Compound & Symmetry & Method & Result \\
\hline
Sc2SnSe2S2 & Cm & DFT-r2SCAN & mean bond length at the Se site for 4-fold coordination 2.797 Å; mean bond length at the S site for 4-fold coordination 2.676 Å \\
monoclinic CdSSe$_{2}$Zn$_{2}$ & Cc & DFT-HSE06 & mean bond length at the Se site for 4-fold coordination 2.518 Å; mean bond length at the S site for 4-fold coordination 2.448 Å \\
monoclinic SSeTeZn$_{3}$ & Cc & DFT-r2SCAN & mean bond length at the Se site for 4-fold coordination 2.467 Å; mean bond length at the Te site for 4-fold coordination 2.618 Å \\
monoclinic ordered Cd$_{0.25}$Hg$_{0.25}$Zn$_{0.5}$Te$_{0.25}$Se$_{0.75}$ & Cm & DFT-HSE06 & mean bond length at the Se site for 4-fold coordination 2.589 Å; mean bond length at the Te site for 4-fold coordination 2.705 Å \\
orthorhombic Cu$_{3}$HfS$_{2}$Se$_{2}$ & Cmm2 & DFT-r2SCAN & mean bond length at the Se site for 4-fold coordination 2.511 Å \\
monoclinic AlAuSe$_{2}$ & P2/c & DFT-HSE06 & mean bond length at the Se site for 4-fold coordination 2.535 Å \\
monoclinic InMg$_{2}$NaS$_{3}$Se & Cm & DFT-HSE06 & mean bond length at the Se site for 4-fold coordination 2.637 Å; mean bond length at the S site for 4-fold coordination 2.530 Å \\